Calculated properties

According to LAK on r²SCAN geometries, an O atom (neighbours Ga at 1.89 Å (which has 4 O), Ga at 1.91 Å (3 O), In at 2.12 Å (5 O); 3.04 Å from the defect) at an O vacancy (charge +1; the missing O was bonded to 1 Ga and 2 Zn; nearest metals Ga at 1.6 Å, Zn at 1.9 Å, Ga at 3.0 Å, Zn at 3.2 Å and Ga at 3.7 Å) in amorphous InGaZnO4 of low density (5.53 g/cm³) (remark: a learned potential made the glass; this form is never the stable one in HSE06) has a s-like net spin within the atom's PAW radius of 0.005 electrons and a spin-up minus spin-down p occupancy of the atom's PAW sphere of 0.051 electrons.